Computed values

- thortveitite-type Ge2In2O7, at 12 GPa: PBE+D3 average electron effective mass 0.25 m_0
- Ge3N8Si3 in Pm, #6, (010) in-plane biaxial strain of -0.8%: LDA average electron effective mass 0.47 m_0